| formula | space group | case | method | density of states within about 0.4 eV of the Fermi energy [states/eV per atom] |
|---|---|---|---|---|
| orthorhombic InSn4Sr | Immm | neutral vacancy on the Sr sublattice (V_{Sr}), supercell of 24 atoms | r²SCAN | 0.433 |